Simulation summary

[HSE] HfZrO4 in Pc, Ta on Hf's site next to interstitial O, polar orthorhombic phase, Hf and Zr in alternate (001) planes, charge -2, spin 1/2, about C1 symmetry, nucleus: Zr with 7 O at 2.03 to 2.30 Å, 3.42 Å from the atom with the most spin (remark: not checked against measurements): ⁹¹Zr nuclear quadrupole coupling constant (NQCC) = 33.3 MHz, electric field gradient asymmetry parameter = 0.89